Ru substituting for Ni at the Σ11 (113)[1-10] symmetric tilt grain boundary in fluorite NiSi2 (substituting for Ni 1.9 Å from the boundary plane, one solute atom per 0.72 nm²) was studied in r²SCAN (remark: not checked against measurements), where its E_seg relative to a substitutional site in bulk NiSi2 (negative if bound) equals 0.69 eV.